DFT results

- B11 CuTi: r²SCAN plasma energy 4.3 eV, root mean square Fermi speed 0.41 ×10⁶ m/s, coupling weighted logarithmic mean phonon energy 20 meV, coupling weighted root mean square phonon energy 24 meV, lambda times mean square phonon energy 180 meV², phonon energy below which half of lambda lies 22 meV
- pyrochlore Mn2Hg2SF6: r2SCAN+U (remark: has imaginary modes; without LO-TO splitting) highest zone-center phonon 430 cm⁻¹